{"formula": "Sc2IrCoGa4", "sg": "No. 38", "xc": "AM05", "density of states N(E) averaged over approximately EF ± 0.2 eV [states/eV per atom]": 0.690}
{"formula": "LuIrAl", "sg": "No. 189", "xc": "N12", "density of states N(E) averaged over approximately EF ± 0.2 eV [states/eV per atom]": 0.600}
{"formula": "LaZn4Ga2", "sg": "No. 65", "xc": "r²SCAN", "density of states N(E) averaged over approximately EF ± 0.2 eV [states/eV per atom]": 0.308}
{"formula": "In2BiSb", "sg": "No. 11", "xc": "r²SCAN", "remark": "doubtful: it relaxed to a cell whose proportions differ from the given one's by over 8%", "density of states N(E) averaged over approximately EF ± 0.2 eV [states/eV per atom]": 0.284}
{"formula": "Mn4Fe3Ni", "sg": "No. 115", "xc": "optB88-vdW", "density of states N(E) averaged over approximately EF ± 0.2 eV [states/eV per atom]": 1.507, "degree of spin polarisation around EF [%]": 9.03, "maximum atom-resolved spin moment [μ_B]": 1.258}
{"formula": "MnRu2In3", "sg": "No. 123", "case": "on the lattice of MnCo2In3", "xc": "HSE06", "density of states N(E) averaged over approximately EF ± 0.2 eV [states/eV per atom]": 0.430, "degree of spin polarisation around EF [%]": -36.29, "maximum atom-resolved spin moment [μ_B]": 3.771}
{"formula": "Mo3Se4", "sg": "No. 166", "case": "on the lattice of Bi3Se4", "xc": "LDA", "density of states N(E) averaged over approximately EF ± 0.2 eV [states/eV per atom]": 0.834}
{"formula": "TaHf2SSe5", "sg": "No. 8", "xc": "rev-vdW-DF2", "density of states N(E) averaged over approximately EF ± 0.2 eV [states/eV per atom]": 0.329}
{"formula": "HfFeMg4", "sg": "No. 216", "xc": "BLYP", "remark": "not the ground state", "density of states N(E) averaged over approximately EF ± 0.2 eV [states/eV per atom]": 0.717, "degree of spin polarisation around EF [%]": 2.89, "maximum atom-resolved spin moment [μ_B]": 2.451}
{"formula": "Fe4Pd3Ni", "sg": "No. 139", "xc": "r²SCAN", "density of states N(E) averaged over approximately EF ± 0.2 eV [states/eV per atom]": 0.574, "degree of spin polarisation around EF [%]": -55.45, "maximum atom-resolved spin moment [μ_B]": 3.088}
{"formula": "Ag2S3", "sg": "No. 166", "case": "at 7.5 GPa", "xc": "HISS", "density of states N(E) averaged over approximately EF ± 0.2 eV [states/eV per atom]": 0.269}
{"formula": "CoPd7", "sg": "No. 225", "case": "on the lattice of CoFe7", "xc": "r2SCAN+rVV10", "density of states N(E) averaged over approximately EF ± 0.2 eV [states/eV per atom]": 0.917, "degree of spin polarisation around EF [%]": -40.00, "maximum atom-resolved spin moment [μ_B]": 2.187}
{"formula": "MgHfPd2", "sg": "Cmmm", "xc": "PBEsol", "density of states N(E) averaged over approximately EF ± 0.2 eV [states/eV per atom]": 0.513}
{"formula": "BaMg2Pd", "sg": "No. 63", "xc": "GAM", "remark": "doubtful: the k-mesh, or the interpolation on it, may be too coarse", "density of states N(E) averaged over approximately EF ± 0.2 eV [states/eV per atom]": 0.631}
{"formula": "TaAl", "sg": "No. 221", "xc": "HISS", "density of states N(E) averaged over approximately EF ± 0.2 eV [states/eV per atom]": 0.750}
{"formula": "Ni3Sn-type Ti3In", "case": "+1% uniaxial strain along [1-100]", "xc": "LDA", "density of states N(E) averaged over approximately EF ± 0.2 eV [states/eV per atom]": 1.061}
{"formula": "Rb2CuNiCl6", "sg": "No. 164", "xc": "r2SCAN+SOC", "density of states N(E) averaged over approximately EF ± 0.2 eV [states/eV per atom]": 0.472, "maximum atom-resolved spin moment [μ_B]": 1.578, "magnitude of the largest atomic orbital magnetic moment [μ_B]": 0.082}
{"formula": "MgMnRu4Ga2", "sg": "No. 123", "case": "at 7.5 GPa", "xc": "GAM", "density of states N(E) averaged over approximately EF ± 0.2 eV [states/eV per atom]": 0.790, "degree of spin polarisation around EF [%]": 32.32, "maximum atom-resolved spin moment [μ_B]": 3.241}
{"formula": "Li2CaAg2As2", "sg": "No. 166", "case": "+1.5% uniaxial strain along [0001]", "xc": "mBEEF", "density of states N(E) averaged over approximately EF ± 0.2 eV [states/eV per atom]": 0.095, "strain energy [meV/atom]": 1.192, "uniaxial normal stress (compression negative) [GPa]": 1.320}
{"formula": "LuAl2", "sg": "P6/mmm", "xc": "r2SCAN+SOC", "density of states N(E) averaged over approximately EF ± 0.2 eV [states/eV per atom]": 0.339, "average Fermi velocity [10⁵ m/s]": 6.767}
{"formula": "Sc4PdCu2Ga", "sg": "No. 166", "case": "+0.5% biaxial strain in the (11-20) plane", "xc": "r²SCAN", "density of states N(E) averaged over approximately EF ± 0.2 eV [states/eV per atom]": 0.672, "strain energy [meV/atom]": 0.407, "mean in-plane stress σ∥ (positive = tensile) [GPa]": 0.863}
{"formula": "Fe2AsTe", "sg": "No. 194", "xc": "PBEsol", "density of states N(E) averaged over approximately EF ± 0.2 eV [states/eV per atom]": 1.028, "degree of spin polarisation around EF [%]": -13.00, "Hill-averaged shear modulus GH [GPa]": 49.60, "VRH-averaged elastic modulus E [GPa]": 128.6, "elastic tensor component C11 [GPa]": 188.6, "elastic tensor component C12 [GPa]": 84.58}
{"formula": "Ru6CoAu", "sg": "No. 200", "xc": "LDA", "density of states N(E) averaged over approximately EF ± 0.2 eV [states/eV per atom]": 1.568, "maximum atom-resolved spin moment [μ_B]": 0.000}
{"formula": "ZrSi2-type HfGe2", "case": "+3% uniaxial strain along [100], other dimensions held", "xc": "r²SCAN", "density of states N(E) averaged over approximately EF ± 0.2 eV [states/eV per atom]": 0.273, "strain energy [meV/atom]": 9.685, "uniaxial normal stress (compression negative) [GPa]": 5.944}
{"formula": "YCu2Sn2", "sg": "P4/nmm", "case": "+2% biaxial strain in the (001) plane, other dimensions held", "xc": "r²SCAN", "remark": "doubtful", "density of states N(E) averaged over approximately EF ± 0.2 eV [states/eV per atom]": 0.310}
{"formula": "GePb3", "sg": "No. 59", "xc": "rev-vdW-DF2", "density of states N(E) averaged over approximately EF ± 0.2 eV [states/eV per atom]": 0.265}
{"formula": "RuFe3Cd4", "sg": "No. 123", "xc": "HSE06", "remark": "doubtful: the cell isn't fully relaxed", "density of states N(E) averaged over approximately EF ± 0.2 eV [states/eV per atom]": 0.327, "degree of spin polarisation around EF [%]": -21.51, "maximum atom-resolved spin moment [μ_B]": 3.366}
{"formula": "HgRhSi2", "sg": "No. 129", "xc": "PBEsol", "density of states N(E) averaged over approximately EF ± 0.2 eV [states/eV per atom]": 0.300}
{"formula": "WMoRuNi", "sg": "No. 25", "case": "-0.8% uniaxial strain along [010]", "xc": "AM05", "density of states N(E) averaged over approximately EF ± 0.2 eV [states/eV per atom]": 0.936, "average Fermi velocity [10⁵ m/s]": 3.443, "strain energy [meV/atom]": 1.087, "uniaxial normal stress (compression negative) [GPa]": -3.324}
{"formula": "BaPt3Cu2", "sg": "No. 191", "case": "+2.4% uniaxial strain along [0001], other dimensions held", "xc": "HSE06", "density of states N(E) averaged over approximately EF ± 0.2 eV [states/eV per atom]": 0.216, "strain energy [meV/atom]": 6.788, "uniaxial normal stress (compression negative) [GPa]": 4.950}
{"formula": "CoPtNi2Si5", "sg": "No. 44", "xc": "LDA", "density of states N(E) averaged over approximately EF ± 0.2 eV [states/eV per atom]": 0.392}
{"formula": "Ti3Co5", "sg": "No. 123", "xc": "mBEEF", "density of states N(E) averaged over approximately EF ± 0.2 eV [states/eV per atom]": 0.541, "degree of spin polarisation around EF [%]": 5.46, "maximum atom-resolved spin moment [μ_B]": 1.622}